Relaxed structures from a DFT study of Si on Al's site at the Al core of the 30° Shockley partial in AlAs (F-43m)

They can include metastable forms and reference structures, such as a clean host or a free molecule. Learned potentials proposed many of the starting structures, and made any amorphous part.

The defect in the dipole's cell (Al287As288Si, charge +1), relaxed in r2SCAN:
576
Lattice="21.4726 -19.6914 0.9582 20.3661 19.6914 -0.876 0 0 16.0645" pbc="T T T"
As 12.514 9.408 -0.37
Al 14.847 10.222 -0.256
Al 28.776 10.269 -0.312
As 17.215 6.139 -0.202
As 24.188 6.143 -0.164
Al 19.534 6.954 -0.166
Al 26.488 6.983 -0.216
As 19.516 9.413 -0.185
As 26.47 9.429 -0.227
Al 21.835 10.235 -0.177
As 14.872 12.695 -0.239
Al 17.21 13.503 -0.156
Al 24.163 13.522 -0.176
As 21.942 2.859 -0.08
Al 17.27 3.678 -0.132
Al 24.238 3.69 -0.1
As 21.844 12.692 -0.146
As 17.267 15.968 -0.069
As 24.197 15.974 -0.101
Al 15.121 0.401 0.017
Al 22.076 0.405 0.047
Al 19.609 16.803 -0.042
As 12.843 -0.425 0.077
Al 12.951 -2.874 0.246
Al 26.895 -2.878 0.253
As 29.345 -6.963 0.392
Al 10.718 -6.161 0.425
As 10.68 -3.734 0.399
As 31.713 -3.608 0.387
Al 31.672 -6.116 0.483
As 8.408 -6.986 0.594
Al 6.148 -2.865 0.723
Al 34.089 -2.885 0.795
As 6.237 -0.411 0.89
Al 3.978 0.419 0.936
Al 32.309 0.677 0.886
As 41.235 -0.423 1.079
Al 38.954 0.418 1.126
As 34.414 -0.455 1.185
As 4.245 2.875 1.21
Al 6.626 3.638 1.295
Al 34.585 3.792 1.438
As 6.662 6.117 1.386
As 34.604 6.223 1.498
As 32.295 3.002 1.619
Al 9.007 6.906 1.558
Al 11.344 10.239 1.615
As 11.431 2.804 1.684
As 13.705 6.129 1.714
Al 29.945 7.044 1.679
As 29.941 9.478 1.686
Al 13.741 3.659 1.791
Al 27.691 3.721 1.829
As 27.66 6.169 1.784
Al 16.03 6.946 1.792
Al 23.016 6.961 1.842
As 16.021 9.413 1.765
As 22.993 9.414 1.829
Al 18.349 10.226 1.821
Al 25.305 10.242 1.79
As 25.303 12.689 1.82
As 9.456 -0.544 1.87
As 18.454 2.862 1.898
As 25.413 2.865 1.912
Al 20.764 3.68 1.915
As 20.705 6.137 1.85
As 18.368 12.69 1.852
Al 20.696 13.513 1.872
Al 23.079 16.812 1.932
As 30.318 -0.355 1.98
Al 18.581 0.407 2.044
As 20.747 15.974 1.954
As 16.275 -0.409 2.065
As 23.264 -0.422 2.065
Al 11.632 0.355 2.079
Al 25.553 0.414 2.052
As 18.756 -16.814 2.197
Al 21.086 -15.983 2.169
As 21.149 -13.523 2.247
As 21.086 -3.69 2.183
Al 16.41 -2.862 2.192
Al 23.396 -2.878 2.196
Al 16.552 -12.665 2.299
Al 23.481 -12.708 2.263
As 16.542 -10.22 2.323
As 23.5 -10.244 2.288
Al 18.858 -9.409 2.283
Al 25.831 -9.441 2.335
As 18.83 -6.957 2.262
As 25.827 -6.97 2.304
Al 14.169 -6.131 2.329
Al 21.145 -6.146 2.253
As 14.111 -3.682 2.27
As 28.13 -3.675 2.282
Al 30.449 -2.817 2.312
Al 11.887 -9.39 2.443
As 11.859 -6.944 2.449
Al 28.153 -6.153 2.375
Al 9.537 -2.858 2.424
As 30.496 -10.295 2.476
As 32.838 -6.96 2.522
Al 7.248 -6.174 2.621
Al 35.184 -6.19 2.726
As 7.258 -3.742 2.696
As 35.242 -3.719 2.811
Al 37.596 -2.894 2.906
Al 7.528 0.376 2.913
As 2.859 -0.416 2.965
Al 0.572 0.417 3.022
As 37.792 -0.43 3.123
Al 35.54 0.464 3.172
As 7.794 2.824 3.326
As 35.682 2.908 3.422
Al 33.442 7.027 3.517
Al 10.169 3.568 3.615
Al 31.109 3.787 3.627
As 10.178 6.064 3.602
As 12.512 9.406 3.647
As 31.129 6.219 3.652
Al 12.504 6.92 3.699
Al 28.777 10.271 3.708
As 14.944 2.851 3.834
As 28.861 2.899 3.839
As 17.209 6.135 3.817
Al 26.489 6.981 3.795
As 19.513 9.412 3.833
As 26.471 9.428 3.788
Al 14.845 10.215 3.764
Al 21.833 10.235 3.84
As 14.872 12.688 3.786
Al 24.165 13.521 3.845
As 21.947 2.859 3.931
Al 17.263 3.673 3.887
Al 24.242 3.692 3.909
As 24.189 6.144 3.85
Al 19.53 6.952 3.851
As 21.844 12.693 3.874
Al 17.208 13.501 3.862
As 17.265 15.967 3.949
As 24.206 15.978 3.927
As 19.792 -0.417 4.049
Al 29.055 0.463 3.952
Al 19.606 16.801 3.976
As 26.777 -0.418 4.058
Al 15.082 0.396 4.069
Al 22.087 0.405 4.051
As 22.226 -16.812 4.169
Al 17.639 -15.966 4.221
Al 24.57 -15.995 4.182
As 17.602 -3.69 4.194
As 24.595 -3.694 4.22
Al 19.906 -2.871 4.176
As 12.77 -0.425 4.167
As 17.684 -13.511 4.293
As 24.633 -13.53 4.272
Al 20.007 -12.694 4.263
Al 26.975 -12.734 4.341
As 20.014 -10.236 4.288
Al 15.379 -9.409 4.337
Al 22.337 -9.424 4.291
As 15.351 -6.963 4.318
As 22.32 -6.964 4.268
Al 24.643 -6.159 4.297
Al 17.66 -6.142 4.266
Al 12.943 -2.873 4.287
Al 26.913 -2.878 4.254
As 26.998 -10.259 4.357
As 13.065 -10.231 4.414
As 29.34 -6.965 4.408
As 31.686 -3.614 4.393
Al 29.332 -9.453 4.46
Al 10.696 -6.124 4.476
Al 31.665 -6.12 4.497
As 10.64 -3.665 4.483
As 8.4 -6.982 4.616
Al 6.169 -2.892 4.745
Al 34.048 -2.907 4.8
As 6.349 -0.431 4.931
Al 4.049 0.41 4.987
As 34.316 -0.432 5.124
As 41.229 -0.426 5.091
Al 38.953 0.423 5.141
As 4.25 2.871 5.234
Al 6.612 3.668 5.314
As 6.658 6.137 5.406
Al 34.605 3.797 5.453
As 34.598 6.225 5.51
Al 32.257 0.672 5.555
Al 9.004 6.913 5.576
Al 11.343 10.241 5.631
As 11.39 2.775 5.71
As 32.278 3.048 5.655
As 13.692 6.109 5.733
Al 29.954 7.014 5.676
As 29.947 9.449 5.692
Al 13.729 3.635 5.811
Al 27.686 3.718 5.843
As 27.661 6.163 5.795
Al 16.022 6.936 5.811
As 16.014 9.406 5.786
As 22.993 9.411 5.844
Al 18.344 10.223 5.839
Al 25.304 10.233 5.806
As 25.299 12.68 5.842
As 18.464 2.861 5.908
As 25.412 2.861 5.921
Al 20.77 3.681 5.925
As 20.708 6.137 5.864
Al 23.018 6.959 5.856
As 18.362 12.688 5.871
Al 20.69 13.511 5.89
As 16.344 -0.424 6.043
Al 18.628 0.407 6.039
Al 25.572 0.41 6.045
As 20.737 15.972 5.974
Al 23.067 16.811 5.954
As 23.277 -0.422 6.068
As 30.192 -0.41 6.063
As 18.755 -16.81 6.216
Al 21.087 -15.982 6.188
As 21.089 -3.69 6.195
Al 16.439 -2.877 6.198
Al 23.401 -2.879 6.206
Al 11.644 0.359 6.237
As 21.148 -13.523 6.265
Al 16.552 -12.667 6.312
Al 23.479 -12.708 6.28
As 16.54 -10.223 6.337
As 23.497 -10.245 6.305
Al 18.858 -9.411 6.297
As 18.83 -6.958 6.276
As 25.82 -6.975 6.323
Al 14.19 -6.164 6.334
Al 21.146 -6.147 6.267
As 14.148 -3.717 6.263
As 28.115 -3.687 6.302
Al 11.9 -9.444 6.434
Al 25.828 -9.445 6.356
As 11.89 -7.012 6.423
Al 28.146 -6.165 6.393
Al 30.444 -2.881 6.352
As 30.494 -10.291 6.493
As 32.833 -6.959 6.538
Al 9.55 -3.003 6.615
Al 7.245 -6.201 6.652
Al 35.176 -6.182 6.741
As 7.237 -3.764 6.743
As 35.222 -3.703 6.823
Al 37.583 -2.897 6.917
As 2.834 -0.415 6.969
Al 0.544 0.418 7.032
Al 7.358 0.406 7.044
As 37.748 -0.428 7.121
Al 35.496 0.47 7.169
As 9.55 -0.614 7.279
As 7.776 2.84 7.341
As 35.67 2.908 7.445
Al 33.443 7.022 7.54
As 10.172 6.069 7.62
Al 10.167 3.577 7.652
Al 31.076 3.813 7.683
As 31.121 6.233 7.679
Al 12.503 6.922 7.717
As 12.509 9.408 7.663
Al 28.779 10.236 7.723
As 14.968 2.851 7.844
As 17.217 6.138 7.83
Al 26.488 6.974 7.809
As 19.514 9.411 7.848
As 26.468 9.417 7.804
Al 14.841 10.225 7.782
As 14.861 12.703 7.806
As 21.946 2.857 7.944
As 28.84 2.898 7.863
Al 17.281 3.68 7.897
Al 24.239 3.687 7.922
As 24.188 6.138 7.864
Al 19.536 6.952 7.865
Al 21.834 10.23 7.856
As 21.84 12.686 7.889
Al 17.201 13.506 7.879
Al 24.158 13.511 7.864
As 24.182 15.964 7.944
Al 28.981 0.463 8.036
As 17.246 15.975 7.968
Al 19.59 16.804 7.993
As 12.995 -0.471 8.124
As 19.799 -0.417 8.066
As 26.726 -0.429 8.087
Al 15.238 0.403 8.054
Al 22.095 0.403 8.06
As 22.218 -16.813 8.191
Al 17.634 -15.967 8.239
Al 24.565 -15.995 8.207
As 17.612 -3.693 8.213
As 24.584 -3.7 8.238
Al 19.914 -2.872 8.191
As 17.676 -13.513 8.311
As 24.628 -13.531 8.289
Al 20.001 -12.695 8.279
As 20.008 -10.238 8.304
Al 22.332 -9.427 8.308
As 15.356 -6.971 8.338
As 22.313 -6.966 8.285
Al 24.636 -6.164 8.316
Al 17.664 -6.146 8.283
Al 13.016 -2.932 8.291
Al 26.9 -2.888 8.277
Al 26.972 -12.741 8.372
As 26.995 -10.266 8.38
As 13.065 -10.237 8.435
Al 15.379 -9.416 8.355
As 29.334 -6.971 8.428
As 31.679 -3.63 8.429
Al 29.328 -9.458 8.48
Al 10.754 -6.305 8.479
Al 31.661 -6.135 8.52
As 10.78 -3.902 8.486
As 8.411 -7.02 8.633
Al 6.126 -2.881 8.775
Al 34.037 -2.903 8.827
As 6.19 -0.425 9.011
Al 3.941 0.424 9.025
As 34.275 -0.421 9.143
As 41.177 -0.419 9.102
Al 38.886 0.422 9.166
As 4.238 2.875 9.259
Al 6.617 3.636 9.361
As 6.659 6.113 9.434
Al 34.591 3.795 9.484
As 34.591 6.221 9.536
Al 32.223 0.671 9.642
Al 9.003 6.907 9.601
As 11.444 2.8 9.709
As 32.263 3.045 9.684
As 13.707 6.128 9.745
Al 29.951 7.006 9.715
As 29.949 9.44 9.719
Al 11.342 10.238 9.651
As 9.616 -0.635 9.85
Al 13.762 3.661 9.821
As 27.654 6.166 9.816
Al 16.033 6.946 9.824
As 16.02 9.412 9.796
Al 25.308 10.236 9.822
As 18.469 2.863 9.925
As 25.399 2.86 9.94
Al 20.775 3.682 9.943
Al 27.668 3.726 9.868
As 20.711 6.138 9.88
Al 23.021 6.959 9.872
As 22.996 9.412 9.86
Al 18.348 10.224 9.852
As 18.362 12.686 9.881
As 25.309 12.684 9.854
Al 20.689 13.508 9.904
As 20.728 15.966 9.982
Al 23.052 16.806 9.97
As 16.364 -0.422 10.091
As 23.256 -0.426 10.092
As 30.16 -0.424 10.083
Al 11.815 0.375 10.077
Al 18.645 0.409 10.071
Al 25.541 0.409 10.076
As 18.736 -16.814 10.239
Al 21.072 -15.983 10.207
As 21.084 -3.692 10.216
Al 16.457 -2.877 10.221
Al 23.395 -2.882 10.227
As 21.138 -13.524 10.282
Al 16.546 -12.67 10.334
Al 23.472 -12.711 10.298
As 23.491 -10.247 10.322
Al 18.853 -9.413 10.316
As 18.827 -6.96 10.297
As 25.814 -6.978 10.342
Al 21.142 -6.149 10.286
As 14.171 -3.725 10.301
As 28.101 -3.694 10.324
As 16.535 -10.225 10.359
Al 25.824 -9.448 10.376
Al 14.199 -6.174 10.359
Al 28.14 -6.17 10.413
Al 30.427 -2.89 10.381
As 30.493 -10.295 10.512
Al 11.91 -9.473 10.477
As 11.912 -7.05 10.483
Al 9.599 -3.034 10.45
As 32.832 -6.961 10.56
Al 7.256 -6.185 10.658
As 7.266 -3.744 10.735
Al 35.167 -6.162 10.766
As 35.199 -3.672 10.865
Al 37.565 -2.888 10.941
As 2.772 -0.423 10.993
Al 7.564 0.312 11.005
Al 0.509 0.424 11.04
As 37.669 -0.416 11.164
Al 35.391 0.48 11.259
As 7.836 2.774 11.353
As 35.645 2.913 11.482
As 10.184 6.059 11.63
Al 33.438 7.004 11.578
Al 10.202 3.561 11.67
Al 31.068 3.774 11.724
As 31.12 6.205 11.712
Al 12.508 6.921 11.732
As 12.513 9.406 11.678
Al 28.777 10.263 11.734
As 17.219 6.139 11.846
Al 26.487 6.978 11.833
As 26.472 9.424 11.821
Al 14.845 10.22 11.793
As 14.869 12.695 11.81
As 14.966 2.857 11.862
As 28.819 2.902 11.878
Al 17.28 3.679 11.915
Al 24.24 3.691 11.947
As 24.187 6.143 11.883
Al 19.538 6.953 11.881
As 19.516 9.413 11.863
Al 21.836 10.233 11.871
As 21.843 12.69 11.902
Al 17.206 13.502 11.889
Al 24.163 13.519 11.875
As 24.197 15.971 11.947
Al 28.961 0.473 12.036
As 21.947 2.859 11.966
As 17.258 15.967 11.969
Al 19.595 16.801 12.002
As 12.899 -0.442 12.131
As 19.798 -0.417 12.1
As 26.709 -0.426 12.105
Al 15.17 0.403 12.067
Al 22.088 0.405 12.089
As 22.212 -16.81 12.203
Al 24.559 -15.99 12.227
As 17.611 -3.694 12.242
Al 19.912 -2.873 12.216
Al 17.616 -15.968 12.263
As 17.666 -13.515 12.333
As 24.626 -13.527 12.306
Al 19.993 -12.696 12.299
As 20.003 -10.239 12.324
Al 22.328 -9.428 12.326
As 22.31 -6.967 12.304
Al 24.633 -6.163 12.335
Al 17.663 -6.147 12.307
As 24.579 -3.7 12.258
Al 12.987 -2.898 12.289
Al 26.892 -2.882 12.299
Al 26.974 -12.745 12.39
As 26.996 -10.268 12.395
Al 15.377 -9.42 12.381
As 15.356 -6.973 12.368
As 29.335 -6.968 12.445
As 13.068 -10.256 12.476
Al 29.328 -9.457 12.498
Al 10.737 -6.214 12.479
Al 31.661 -6.129 12.541
As 10.726 -3.789 12.467
As 31.671 -3.623 12.451
As 8.413 -6.993 12.643
Al 6.147 -2.865 12.781
Al 34.008 -2.845 12.878
As 6.229 -0.414 12.956
Al 3.967 0.416 12.995
As 41.192 -0.424 13.109
Al 38.92 0.426 13.155
As 34.126 -0.342 13.292
As 4.25 2.869 13.262
Al 6.642 3.603 13.361
As 6.668 6.092 13.438
Al 34.558 3.756 13.539
As 34.576 6.194 13.573
Al 9.008 6.9 13.609
As 9.448 -0.561 13.711
As 11.44 2.793 13.734
As 32.222 2.98 13.728
Al 29.939 7.038 13.718
As 29.942 9.469 13.726
Al 11.344 10.238 13.665
Al 13.749 3.655 13.841
As 13.707 6.126 13.762
As 27.655 6.165 13.835
Al 16.032 6.946 13.84
As 16.021 9.412 13.811
Al 25.308 10.244 13.838
As 18.464 2.864 13.945
Al 27.684 3.719 13.91
As 20.71 6.138 13.898
Al 23.02 6.961 13.891
As 22.997 9.415 13.876
Al 18.349 10.226 13.868
As 18.365 12.69 13.897
As 25.309 12.691 13.867
Al 20.692 13.512 13.918
As 30.141 -0.38 14.041
As 25.405 2.865 13.963
Al 20.771 3.682 13.962
As 20.736 15.971 13.996
Al 23.065 16.81 13.976
As 16.325 -0.414 14.101
As 23.25 -0.424 14.117
Al 11.634 0.336 14.094
Al 18.616 0.41 14.088
Al 25.536 0.413 14.098
As 18.744 -16.81 14.246
Al 21.075 -15.979 14.219
As 21.08 -3.693 14.24
Al 16.432 -2.868 14.237
Al 23.391 -2.88 14.248
As 21.142 -13.52 14.296
Al 23.474 -12.705 14.314
As 23.495 -10.242 14.337
Al 18.848 -9.417 14.337
As 18.823 -6.962 14.32
Al 21.139 -6.15 14.306
As 14.139 -3.697 14.312
As 28.111 -3.674 14.341
Al 16.532 -12.682 14.358
As 16.53 -10.233 14.383
Al 25.828 -9.441 14.389
As 25.821 -6.97 14.356
Al 28.147 -6.155 14.429
Al 14.184 -6.145 14.373
Al 9.552 -2.861 14.449
Al 30.436 -2.85 14.401
Si 32.216 0.697 14.392
As 30.496 -10.299 14.524
Al 11.898 -9.429 14.487
As 11.888 -6.997 14.485
As 32.839 -6.962 14.573
Al 7.255 -6.167 14.672
As 7.266 -3.733 14.748
Al 35.181 -6.175 14.766
As 35.238 -3.697 14.844
Al 37.601 -2.897 14.947
As 2.8 -0.418 14.988
Al 7.589 0.312 15.005
Al 0.528 0.421 15.05
As 37.804 -0.438 15.151
Al 35.541 0.403 15.252
As 7.825 2.782 15.383
As 35.68 2.866 15.491
As 10.183 6.064 15.647
Al 33.433 7.047 15.591
Al 10.188 3.567 15.676
As 31.108 6.281 15.713
Al 12.508 6.923 15.746
Al 31.102 3.867 15.755
As 14.957 2.858 15.881
As 28.868 2.888 15.901
As 19.775 -0.413 16.12
As 26.705 -0.425 16.121
Al 28.972 0.428 16.085
As 22.219 -16.81 16.212
Al 24.567 -15.992 16.229
Al 19.899 -2.868 16.233
Al 17.625 -15.974 16.274
As 17.677 -13.519 16.346
As 24.632 -13.528 16.317
Al 20 -12.697 16.313
As 20.01 -10.24 16.338
Al 22.332 -9.427 16.342
As 22.315 -6.968 16.319
Al 24.636 -6.162 16.349
Al 17.654 -6.136 16.323
As 17.593 -3.682 16.259
As 24.582 -3.7 16.273
Al 26.98 -12.745 16.389
As 27.001 -10.266 16.404
Al 15.373 -9.397 16.396
As 15.343 -6.95 16.383
As 13.059 -10.207 16.49
Al 29.333 -9.453 16.508
